harmonic transition-state theory on r2SCAN+rVV10//rev-vdW-DF2 predicts that the elementary step N2H4* → NH2NH* + H* on N(CH3)2-covered Mo(321) with 3.6 preadsorbed N(CH3)2 per nm² (1.11 nm² cell) (remark: the same calculation in rev-vdW-DF2 missed its lab check on clean surfaces' barriers; any barrier to entering the layer is left out) has a log10 of the probability of reaction per impinging gas molecule at 300 °C, provided the layer does not block it of 0.0.